GGA-PBEsol gives AuCuAl4 [#97] (under uniaxial strain of +2% in the [001] direction, other dimensions fixed) a mean distance to the nearest neighbour of 2.638 Å, a shortest distance from Al to its first shell of neighbours of 2.664 Å and a longest distance from Al to its first shell of neighbours of 2.680 Å.
rev-vdW-DF2 predicts that ScB2N3 [#193] has a density of 2.269 g/cm³, a mean distance to the nearest neighbour of 1.554 Å, a lattice constant a of 4.860 Å, a lattice constant c of 7.771 Å and a mean distance from the Sc site to its 3 nearest neighbours of 2.028 Å.
Measurements on InTe (I4/mcm) find a formation enthalpy of -17.2 kcal/mol, or -0.373 eV/atom (298 K). revPBE gives indium monotelluride (InTe) [#140] (remark: doubtful: it includes the strain energy of another functional's geometry) a formation energy of -0.26 eV per atom.
HSE06@PBE gives a two-dimensional structure of In4Se3S (+1.6% in-plane biaxial strain) (remark: doubtful) an ionization energy of 6.33 eV.